Compound  Case  Functional  E_kin,⊥ of the Al atom at 33.89 fs [eV]  E_kin,⊥ of the Al atom at 39.78 fs [eV]  E_kin,⊥ of the Al atom at 47.28 fs [eV]  E_kin,⊥ of the Al atom at 55.07 fs [eV]  E_kin,⊥ of the Al atom at 61.79 fs [eV]  E_kin,⊥ of the Al atom at 70.11 fs [eV]
fluorinated α-Al2O3(0001), with 5.1 terminal F and 5.1 bridging F per nm²  recoil ejection of Al from the surface, kick along the outward normal to the Al atom, which has 5 Al-O and 1 Al-F bonds to the surface and lies 3.24 Å below the highest atom, 1.37 nm² cell at 0 K, one trajectory after a recoil of 24.94 eV  r²SCAN molecular dynamics  8.64  7.28  6.71  6.18  5.79  5.42